First-principles data

Ga4NAs2Sb (space group I-42m)
functional: PET-OMat-S (machine-learned potential)
bulk modulus: 71 GPa

tetragonal ZrRhAg2 (space group I4/mmm)
functional: SevenNet-l3i5 (machine-learned potential)
bulk modulus: 124 GPa

orthorhombic TiNi5 (space group Cmmm)
functional: SOGGA
bulk modulus: 224 GPa

TiPd4 (space group I4/m)
functional: DFT-PBEsol
bulk modulus: 201 GPa

orthorhombic Cd2HgZnTe2SeS (space group Pmm2)
functional: Stillinger-Weber (force field)
bulk modulus: 55 GPa

tetragonal WRhPtNi (space group I-4m2)
functional: DFT-PBEsol
bulk modulus: 307 GPa

orthorhombic YAl2GaN4 (space group Pmm2)
functional: PET-OMAD-S (machine-learned potential)
bulk modulus: 164 GPa

orthorhombic Ba6ZrTe3Se5 (space group Fmm2)
functional: DFT-PBEsol
bulk modulus: 34 GPa

BaHg (space group Pm-3m)
functional: DFT-PBEsol
bulk modulus: 29 GPa

tetragonal CsRbLi2Se2 (space group P4mm)
functional: PET-MAD-S 1.6 (machine-learned potential)
bulk modulus: 21 GPa

Pt8NiAg (space group P2/m)
functional: EAM (force field)
bulk modulus: 254 GPa

triclinic AuSbS2 (space group P-1)
functional: DFT-PBEsol
bulk modulus: 20 GPa